DFT results

PBEsol on rescaled r2SCAN geometries gives the substitutional W-S pair (both on Cu sites) in cubic Cu (Fm-3m) (108-site supercell, 5.02 Å apart, on lattice sites 5.05 Å apart, sharing 1 host neighbour) (remark: the same calculation in r2SCAN missed its lab check on indium's pairs in Cu and Ag; the interaction reaches far, so further shells and periodic images may matter) a binding energy E_b (positive values indicate an attractive interaction) of 0.116 eV.
HSE06 hybrid DFT predicts that Ga on P's site in zinc-blende InP (F-43m) (net spin 0 μB at charge +4 and 1 μB at charge +3, in a metastable form at charge +3) (remark: it has rearranged away from the named sites; one charge is never the lowest (negative U); other motions may carry the capture; such barriers missed their lab check, and real ones can be far lower) has a nonradiative electron capture barrier in the Marcus approximation, charge state +4 before capture of 0.52 eV.
r2SCAN with semicore states gives an O atom (bonded to 4 In and 1 Zn at 2.14 to 2.42 Å) in amorphous InGaZnO4 quenched at 3 K/ps (defect-free, quenched sample 4) (remark: such values missed their lab check; a learned potential made the glass) an oxygen-17 quadrupolar coupling C_Q of -2.31 MHz.
B3LYP-D4/C-PCM with no outer waters predicts that Co(NH3)(OH)(H2O)4²⁺ (aq) (octahedral, singlet) has a highest harmonic vibrational frequency of 3792 cm-1.
r2SCAN+rVV10 gives Yb-doped monoclinic ZrO2 (P21/c) with Yb on 6.25% of cation sites and charge-compensating vacancies on 1.56% of O sites (stress-free, one quasi-random Zr30Yb2O63 cell) a ⟨Z*⟩ of Yb of 3.85 e, a ⟨Z*⟩ of Zr of 5.27 e and a ⟨Z*⟩ of O of -2.63 e.
LDA on r2SCAN+rVV10 geometries predicts that w-InN with a 180° domain wall on (31-40) (an IDB* with a kink every 3½ cells, whose step moves those kinks, at -4% biaxial strain across the polar axis) (remark: not checked against measurements; one structure has almost no gap) has a γ_DW of 311.3 mJ/m² and a domain-wall migration barrier per unit area of 166.1 mJ/m².
DFT (PBEsol) gives copper cluster (3 atoms) on SiO2 (α-cristobalite, (101) surface, 4.9 Si-H per nm²) (lowest form found, unreacted with the surface) (remark: the same calculation in r2SCAN+rVV10 missed its lab check; rests on an intact structure that is metastable against reacting with the surface; the flat form may be barely stable, or a saddle) an energy gain per atom on clustering of isolated adatoms (positive if clustering is favorable) of 1.57 eV, an energy required to detach a single atom from the cluster onto the bare surface as an isolated adatom of 1.61 eV, an energy per metal atom referenced to the bulk phase of the metal of 2.28 eV and an E_b = (E_slab + n E_atom − E_cluster/slab)/n of 1.79 eV.
r2SCAN+rVV10 gives a surface Co atom (bonded to 9 Co, and to C and O of the adsorbate; level with the adsorbate-free surface's top heavy atom; one of 3 alike) beside intact adsorbed Mo(CO)6 on clean Co(0001) surface (coverage 1.19 per nm²) (remark: at best metastable, as a reacted form is lower) a smallest bond length d(Co–Co) of 2.41 Å, a Co-Co bond length (max) of 2.53 Å, a distance from surface Co to the bonded C atom of the adsorbate of 2.08 Å and a distance from surface Co to the bonded O atom of the adsorbate of 2.09 Å.
RPBE//rev-vdW-DF2 gives the reaction cyclo[C(C(C)(CH3))CCC(C)CHCH]* → CH3C(C)C(CC)CHCHCC* on Ru(0001) (remark: not checked against measurements) a Δ_rE for separately adsorbed species of 0.25 eV.
rev-vdW-DF2 gives Hdmap adsorbed on Ni-terminated δ-Ni2Si(100) (axes b < a < c) (Hdmap: 1-dimethylamino-2-propanol) (remark: this method missed its lab check) a chemisorption or physisorption energy (negative if bound) of -1.79 eV and a formation energy with CH4(g), H2O(g), NH3(g) and H2(g) as reference species of 2.72 eV.
LAK on r2SCAN geometries predicts that an In atom (neighbours O at 2.05, 2.06, 2.11, 2.23 and 2.63 Å; nearest metal In at 3.30 Å; 7.67 Å from the defect) at an O vacancy holding one H (charge 0; as H on metal; the missing O was bonded to 3 In and 1 Zn; nearest metals In at 2.0 Å, In at 2.1 Å, Zn at 2.4 Å, Zn at 3.2 Å and Zn at 3.2 Å) in a-InGaZnO (In:Ga:Zn = 2:1:3) (remark: a learned potential made the glass; it may ionize in a larger cell; this form is never the stable one in HSE06) has a s-orbital spin population in the atom's PAW sphere of 0.002 electrons, a p-electron spin moment of the atom within its PAW sphere of 0.000 electrons and a d component of the site-projected spin magnetisation (PAW sphere) of 0.000 electrons.
LAK ΔSCF on r2SCAN geometries gives an O atom (neighbours Zn at 1.95 Å (which has 4 O), In at 2.13 Å (4 O), In at 2.17 Å (5 O), In at 2.29 Å (5 O); 2.46 Å from the defect) at an O vacancy holding one H (charge +1; as H on metal; the missing O was bonded to 3 In; nearest metals In at 1.8 Å, In at 2.2 Å, In at 2.3 Å, In at 3.2 Å and In at 3.6 Å) in amorphous In-Ga-Zn oxide (In:Ga:Zn = 10:1:1) (remark: not checked against measurements; a learned potential made the glass; without the cell's charged background, about 0.2 eV higher per unit of positive charge) an O 1s core-level binding energy shift relative to the O average in the defect-free film of 0.51 eV.
B2GP-PLYP-D3(BJ)//ωB97X-D3(BJ) predicts that Ge(OH)2⁺ formation from gas-phase GeF(OH)2 (e⁻ + GeF(OH)2 → Ge(OH)2⁺ + F + 2e⁻) (remark: not checked against measurements) has a thermodynamic energy threshold E_thr at 0 K of 12.78 eV.
LAK on r2SCAN geometries gives an O atom (bonded to 1 In, 1 Ga and 2 Zn; 3.04 Å from the defect) at interstitial H (charge -1; as H on metal; nearest metals In at 1.7 Å, In at 2.1 Å, Zn at 2.5 Å, In at 3.2 Å and In at 3.4 Å) in a-InGaZnO (In:Ga:Zn = 2:1:1) (remark: such values missed their lab check; a learned potential made the glass; usually not the lowest form at this charge; includes a lasting rearrangement of the glass) an oxygen-17 quadrupolar coupling C_Q of 3.54 MHz.
rev-vdW-DF2 gives Rh_Mo in free-standing monolayer 2H-MoS2 (remark: such values missed their lab check) a transition level ε(2+/+) measured from the VBM of -0.45 eV, a transition level ε(2+/+) measured down from the CBM of 2.18 eV, an ε(+2/+1) vs. vacuum of -6.61 eV, a transition level ε(+/0) measured from the VBM of 0.60 eV, a transition level ε(+/0) measured down from the CBM of 1.13 eV and an ε(+1/0) vs. vacuum of -5.56 eV.
r2SCAN meta-GGA predicts that the point defect Pd_Hf in monoclinic HfO2 (P21/c) (net spin 0 μB at charge 0 and 1 μB at charge -1) (remark: the host also self-traps holes; such energies were too low in their lab check) has a vertical emission energy for radiative capture of a hole by the defect in charge state -1 of 0.76 eV and a vertical photoionisation energy for hole release from charge state 0 of 2.88 eV.
CCSD(T)//ωB97X-D3(BJ) gives dissociative electron attachment to gas-phase TaHF2 yielding TaF2⁻ + H (remark: not checked against measurements; a ground state's spin is unsure) a thermodynamic energy threshold E_thr at 0 K of 1.67 eV.
HSE06+rVV10 on r2SCAN+rVV10 geometries predicts that lone Sc atom on a substrate-free h-BN monolayer having a single vacancy at an N site (remark: the same calculation in r2SCAN+rVV10 missed its lab check; a lower state that displaces an atom of the sheet isn't counted) has an adsorption energy at the most stable site, relative to the isolated atom (positive = bound) of 2.19 eV and a relative energy of the deepest site (zero: adatom on pristine sheet) of -1.90 eV.
transition-state theory on HSE06-D3(BJ)//r2SCAN+rVV10 gives the reaction Si-H* + Hf(MeCp)2Me(OMe) → Si-Me* + HfH(MeCp)2(OMe) (Hf(MeCp)2Me(OMe) = methoxo(methyl)bis(methylcyclopentadienyl)hafnium) on Si(100) (2×1) reconstructed surface with every dimer atom capped by one H (1.18 nm² cell, gas at 10 Pa) (remark: r2SCAN+rVV10 missed its lab check on sticking probabilities; with estimated vibrations) a log10(net TOF / s⁻¹) at 150 °C, without competing reactions of -9.8, a log10(net TOF / s⁻¹) at 250 °C, without competing reactions of -8.5, a log10(net TOF / s⁻¹) at 350 °C, without competing reactions of -7.6 and a log10(net TOF / s⁻¹) at 450 °C, without competing reactions of -7.0.
HSE06-D3(BJ) on r2SCAN+rVV10 geometries gives a stack of WS2, MoS2 and WS2 (bottom to top) in AbA CaC AcA stacking (sites lettered from the bottom, anions in capitals, strained to a common lattice) (remark: not checked against measurements) a change in electrostatic potential from the bottom vacuum to the top vacuum of 49.0 mV and an out-of-plane 2D polarisation (positive upwards) of 0.434 pC/m.
ωB97X-D3(BJ) gives the NbBr5 + N2H4 → Nb(NH2NH)Br4 + HBr protolysis transition state in the gas phase (singlet path, step 1 of 2) a H–Br distance (bond formed in the reaction) of 2.17 Å and a H–Br Mayer BO (bond made in the reaction) of 0.22.
binary-encounter-Bethe (BEB) theory on Hartree-Fock orbitals with an ωB97M-V threshold predicts that gaseous PCl2 (name: phosphorus dichloride) (remark: not checked against measurements) has a total ionization cross section at an incident electron energy of 70 eV of 9.44 Å², a total ionization cross section at an incident electron energy of 100 eV of 8.97 Å², a total ionization cross section at an incident electron energy of 200 eV of 6.85 Å², a total ionization cross section at an incident electron energy of 500 eV of 3.88 Å² and a total ionization cross section at an incident electron energy of 1000 eV of 2.32 Å².
RPBE//rev-vdW-DF2 predicts that the reaction MoH2(EtCp)2* → MoH2(cyclo[C(CH2CH2)CHCHCHCH])(EtCp)* + H* on Mo(110) (remark: this method puts whole depositions too far uphill) has a Δ_rE for separately adsorbed species of -0.15 eV.
r2SCAN-D4//ωB97X-D3(BJ) gives gaseous SiF2I2 (name: difluorodiiodosilane) (remark: this method's mean absolute error is over its lab check's limit) a vertical ionization energy of 9.63 eV.